First-principles data

With r²SCAN, we obtain for an O atom (bonded to 2 Ga and 1 Zn; 3.68 Å from the defect) at an O vacancy holding two H (charge +2; as one H on metal and a hydroxyl; the missing O was bonded to 2 In and 1 Zn; nearest metals In at 2.1 Å, In at 2.1 Å, Zn at 2.6 Å, Zn at 3.6 Å and Zn at 3.6 Å) in low-density a-InGaZnO₄ (ρ = 5.53 g/cm³) (remark: such values missed their lab check; a learned potential made the glass) a ¹⁷O quadrupole coupling constant (C_Q) of 4.82 MHz and a ηQ of 0.76.